Calculated properties

We ran PET-OMat-S (machine-learned potential) on the (1 1 0) surface plane of Zr5Se4 (#87) (t_film = 7.3 Å) and found that its surface energy γ is 0.49 J/m^2.
We ran PET-OMAD-S (machine-learned potential) on the (001) surface of Pd3AsSe (C2/m) (19.2 Å film) and found that its surface energy γ is 0.47 J/m^2.
We ran WC on the (0001) surface plane of Ni3Ge2 (#166) (t_film = 18.3 Å) (remark: doubtful: it includes the strain energy of another functional's geometry) and found that its surface energy γ is 1.50 J/m^2.
We ran rev-vdW-DF2 on the (100) surface of LaCuIrGe2 (I-4m2) (4.2 Å film) (remark: doubtful: it includes the strain energy of another functional's geometry) and found that its surface energy γ is 1.21 J/m^2.
We ran vdW-DF-C09 on the (001) surface of Sc2TaNbGe2 (P-4m2) (14.7 Å film) (remark: doubtful: it includes the strain energy of another functional's geometry) and found that its surface energy γ is 1.38 J/m^2.
When the (1 0 0) surface plane of PtCo2 (#12) (t_film = 15.4 Å) is calculated with DFT-HSE06 (remark: doubtful: it includes the strain energy of another functional's geometry), the surface energy γ is 1.43 J/m^2.
When the (1 0 0) surface plane of Hf6C3N2O (#12) (t_film = 6.8 Å) is calculated with r2SCAN+rVV10, the surface energy γ is 2.36 J/m^2.
We ran DFT-PBEsol on the (0 1 0) surface plane of CuPt2Co2 (#44) (t_film = 5.4 Å) and found that its surface energy γ is 2.31 J/m^2.